orthorhombic strontium titanium oxide SrTiO3 in Amm2, No. 38 | B3LYP | calculated band-gap energy: 3.7 eV [measured: SrTiO3 (perovskite, Pm-3m): band gap 3.1 eV (indirect)]
rhombohedral ordered Ta1.5Nb1.5Pt in R-3, No. 148, (2,2) superlattice | r2SCAN | calculated band-gap energy: 0.0 eV